Simulation summary

Formula & System & Theory & Remark & ΔE vs. bulk rutile (P42/mnm) + free HF at 0 K [meV per cation] \\
\hline
a free-standing (110) film of 4 cation layers cut from rutile (P42/mnm) TiO2 & 2×1 cell, with 2 HF taken up on each face per 38 Å² cell & PBEsol on r2SCAN+rVV10 geometries & not checked against measurements; these methods wrongly put other TiO2 phases below rutile & -136.9 \\